compound & system & method & remark & result \\
\hline
amorphous InGaZnO4 of low density (5.24 g/cm³) & O atom (neighbours Ga at 1.87 Å (which has 4 O), Zn at 1.90 Å (4 O), Zn at 1.91 Å (4 O)), defect-free, quenched sample 4, 1 eV broadening, energy scale calibrated to ZnO's measured peak & r2SCAN with a full core hole & such values missed their lab check; a learned potential made the glass & O K-edge XANES onset energy at σ = 0.25 Mb 532.17 eV; centre of gravity of the oxygen K-edge X-ray absorption spectrum over 528–548 eV 538.65 eV; O K-edge XAS peak position (1st of 3 peaks) 534.7 eV; energy position of oxygen K-edge XANES peak 2 of 3 536.7 eV; O K-edge XANES peak position (peak 3 of 3) 541.5 eV \\
amorphous SiO2 with 4.1 OH per nm² & reaction [C11H19O2]* + HfCl4 → Cl* + [C11H19O2]HfCl3 at a full inhibitor layer of 2,2,6,6-tetramethyl-3,5-heptanedione (enol) (bound by Hthd + OH* → C11H19O2* + H2O; 1.4 per nm²), 1.45 nm² cell, gas at 10 Pa & transition-state theory on ωB97M-V//r2SCAN+rVV10 & not checked against measurements; an unconfirmed saddle; one patch of a glass that a learned potential made; the reference layer relaxed to a lower form; the slab has a lower form; with estimated vibrations & base-10 logarithm of the unimolecular rate constant from the adsorbed state in s⁻¹ at 250 °C -9.2 \\